DFT results

1. Ga2Al2AsSb3 (R3m): MACE-MPA-0 (machine-learned potential) energy of formation -0.20 eV/atom
2. SbCoO2S (Pmm2): rev-vdW-DF2 (remark: not the ground state) net moment 0.46 μB/atom
3. InBN2 (P-4m2): revPBE energy of formation 0.04 eV/atom
4. Ta2O5 (tantalum(V) oxide) (Cmmm): GGA-PBEsol static permittivity 112.6; vs experiment: Ta2O5 (amorphous): static permittivity 23
5. BaCaTi2O6 (barium calcium titanium oxide) (Fm-3m), +1% biaxial strain in the (110) plane: PET-OMAD-S (machine-learned potential) energy relative to the unstrained cell 2.640 meV/atom, mean in-plane stress, positive in tension 3.468 GPa
6. TiS2 (titanium disulphide), 2D slab: PW91 (remark: doubtful: the gap is so narrow that the bands may be crossed or inverted) calculated smallest direct gap 0.426 eV
7. Na2ReSe4 (P-62m): r²SCAN (remark: doubtful: it includes the strain energy of another functional's geometry) energy of formation -0.51 eV/atom
8. Ba3HfTi2O9 (barium hafnium titanium oxide) (Pmm2), +0.8% biaxial strain in the (001) plane: r²SCAN volume 13.6 Å³/atom
9. Ba2TiPbO6 (P4/mmm): GGA-PBE lattice constant a 4.194 Å, lattice constant c 8.339 Å, density 7.082 g/cm³, mean distance to the nearest neighbour 2.200 Å, shortest distance from Ti to its first shell of neighbours 1.923 Å, longest distance from Ti to its first shell of neighbours 2.097 Å
10. Hf3TiC3N (R3m), +1% biaxial strain in the (0001) plane: GGA-PBE density of states within about 0.2 eV of the Fermi level 0.144 states/eV per atom, energy relative to the unstrained cell 3.946 meV/atom, mean in-plane stress, positive in tension 5.372 GPa
11. perovskite caesium cadmium fluoride: GGA-PBEsol (remark: doubtful) hole mass (harmonic mean over directions) 0.932 m_e
12. KNaTa2S6 (P4/mmm), at 2 GPa: r2SCAN+D3(BJ) volume 21.7 Å³/atom
13. LiIrIn2 (Fm-3m): GGA-PBEsol density of states within about 0.2 eV of the Fermi level 0.365 states/eV per atom, mean Fermi velocity 8.978 10⁵ m/s, shear modulus (Hill average) 43.85 GPa, Young's modulus (Hill average) 117.2 GPa, elastic constant C11 143.8 GPa, elastic constant C12 106.8 GPa
14. PtNi3Si4 (platinum nickel silicide) (R3), +1.6% uniaxial strain along [0001]: LDA density of states within about 0.2 eV of the Fermi level 0.381 states/eV per atom
15. CePrH4 (R-3m): GGA-PBE net moment 0.38 μB/atom
16. SnPbSi6 (tin lead silicide) (R3m): r²SCAN volume 23.8 Å³/atom
17. WSe3 (P4/mbm): GGA-PBEsol calculated band gap 0.17 eV
18. SrPd2As2 (strontium palladium arsenide) (I4/mmm): GGA-PBE density of states within about 0.2 eV of the Fermi level 0.411 states/eV per atom
19. Hf2ZrCN2 (C2/m), C2/m order: PET-OMAD-S (machine-learned potential) volume 11.8 Å³/atom
20. Ga8TeSe7 (P3m1), -1.6% biaxial strain in the (0001) plane: PBEsol+D3 hole mass (harmonic mean over directions) 0.261 m_e
21. BiInSTe2, 2D slab: HSE06@PBE (remark: doubtful) electron affinity 5.27 eV
22. SnSiO4 (Cmmm), -3% biaxial strain in the (001) plane, other dimensions held: GGA-PBEsol (remark: without LO-TO splitting) top optical phonon 915 cm-1
23. FeCo3 (Pmmm), +2% uniaxial strain along [010]: GGA-PBEsol density of states within about 0.2 eV of the Fermi level 1.004 states/eV per atom, mean Fermi velocity 3.070 10⁵ m/s, spin polarisation near the Fermi level -56.73 %, largest spin moment on one atom 2.442 μB, energy relative to the unstrained cell 1.935 meV/atom, uniaxial stress, positive in tension 3.117 GPa
24. HfZrN2Br2, sheet: r²SCAN electron affinity 4.34 eV
25. SnSiGe2O8 (C2/m), C2/m order with 33% unlike pairs: rigid-ion Morse (force field) bulk modulus 270 GPa
26. BiSbSe3 (R3m): PET-MAD-S 1.6+D3(BJ) (machine-learned potential) volume 27.9 Å³/atom
27. Pb2TiSnO6 (lead titanium tin oxide) (P4/mmm): GGA-PBE volume 13.3 Å³/atom
28. Nd3Y5Fe2Zn2 (F-43m): GGA-PBE lattice constant a 13.41 Å
29. FeCoPt6 (P4mm): GGA-PBEsol net moment 0.00 μB/atom
30. LuNbO4 (P21): GGA-PBE (remark: doubtful) hole mass (harmonic mean over directions) 1.982 m_e
31. Y3Ni6Si2 (yttrium nickel silicide) (Im-3m), +2.4% uniaxial strain along [111], other dimensions held: SevenNet-0 (machine-learned potential) energy relative to the unstrained cell 5.053 meV/atom, uniaxial stress, positive in tension 4.270 GPa
32. WCr3O12 (tungsten chromium oxide) (Pm): rVV10 mean distance from the Cr site to its 5 nearest neighbours 1.825 Å